Ti3TaCo8 (No. 160) by MS2 (remark: doubtful: it includes the strain energy of another functional's geometry) → formation energy from the elements -0.32 eV/atom
Ga3NPAs (No. 8), -2% biaxial strain in the (001) plane by GGA-PBEsol → lattice parameter along the a axis 11.98 angstrom, cell length b 3.601 angstrom, c-axis lattice parameter 5.229 angstrom, mass density 5.334 g/cm³, average nearest-neighbor distance ⟨dNN⟩ 2.099 angstrom, shortest Ga–X distance (X in the first shell) 1.944 angstrom
Hf2NbN3 (No. 139), +2.4% uniaxial strain along [001] by r²SCAN → electronic density of states near the Fermi level (within about 0.2 eV) 0.286 states/eV per atom, longitudinal stress in uniaxial tension (+) or compression (−) 11.26 GPa
ordered SnTe1.5S0.5 (No. 166) by GGA-PBEsol → cell volume per atom 29.7 Å³ per atom
Hf3WC4 (R-3m) by SevenNet-0 (machine-learned potential) → shear modulus (VRH average) 117.4 GPa, Hill Young's modulus EH 308.0 GPa, elastic stiffness constant C11 430.0 GPa, elastic stiffness constant C12 187.1 GPa, elastic stiffness constant C13 208.5 GPa, elastic stiffness constant C33 388.4 GPa
Au4InBi (P-6m2), at 8 GPa by GGA-PBE → cell volume per atom 19.8 Å³ per atom
In2Ga2AlP5 (Cm) by GGA-PBEsol → cell volume per atom 22.1 Å³ per atom
matlockite-type CaHBr, -1% biaxial strain in the (001) plane by GW (G0W0@PBE) → calculated band gap 6.29 eV